| Compound | Space group | Theory | Remark | Result |
|---|---|---|---|---|
| orthorhombic MoW2N6 | C222 | HLE16 | doubtful | mean electronic dielectric constant ε∞ 14.90; orientationally averaged refractive index in the long-wavelength limit 3.861 |
| Ca4PAsI2 | P2/m | N12 | - | mean electronic dielectric constant ε∞ 6.394; orientationally averaged refractive index in the long-wavelength limit 2.529 |
| orthorhombic LaLu3S4F4 | Imm2 | r2SCAN+D4 | - | mean electronic dielectric constant ε∞ 5.340; orientationally averaged refractive index in the long-wavelength limit 2.311 |
| rhombohedral Mg3ZnTi2O8 | R-3m | r2SCAN+D3(BJ) | - | mean electronic dielectric constant ε∞ 3.831; orientationally averaged refractive index in the long-wavelength limit 1.957; optical birefringence (extraordinary minus ordinary) -0.063 |